We ran r2SCAN on Mg2AgGaSeS3 (No. 8) and found that its cell length a is 8.205 Å, its cell length b is 8.201 Å, its c is 6.780 Å, its crystallographic density Dx is 3.644 g/cm^3, its average distance from each atom to its closest neighbor is 2.375 Å and its conventional unit-cell parameter β is 126.7 degrees.

When TiMnRuAl (No. 216) (noncoplanar tetrahedral spin state) is calculated with PBEsol, the maximum local spin moment is 1.808 μ_B and the energy relative to the ferromagnetically initialized state is 61.48 meV per Mn atom.

When Sr3Sb2P (No. 189) is calculated with MACE-MPA-0 (machine-learned potential) (remark: without LO-TO splitting), the highest optical phonon frequency at Γ is 276 cm⁻¹.

We ran r2SCAN+D3(BJ)-ATM on Ba2Li6In (No. 164) (ε_[0001] = +1.5%, uniaxial) (remark: doubtful: the k-mesh, or the interpolation on it, may be too coarse) and found that its density of states N(E) averaged over approximately EF ± 0.2 eV is 0.520 states/eV per atom.

We ran HSE06 on TaTiPtSe6 (No. 8) (at 0.5 GPa) and found that its density of states N(E) averaged over approximately EF ± 0.2 eV is 0.281 states/eV per atom.

When GeSb2S4 (No. 119) is calculated with PBEsol, the formation energy per atom is -0.20 eV atom⁻¹.

We ran PBEsol on TiTaMo2O6 (No. 146) and found that its formation energy per atom is -2.18 eV atom⁻¹.

We ran PBEsol on CoPt3Ni4 (No. 44) ((100) plane strained biaxially by +2%) and found that its volume per atom is 12.5 A^3/atom.